Calculated properties

| formula | space group | theory | spin splitting of the valence band [meV] | linear-in-k valence-band spin-splitting parameter [eV Å] | conduction-band spin splitting Δ_c [meV] | spin-splitting parameter α of the conduction band [eV Å] |
|---|---|---|---|---|---|---|
| Sr2CaPbSe4 | P2/m | r²SCAN+SOC | 0.00 | 0.00 | 0.00 | 0.00 |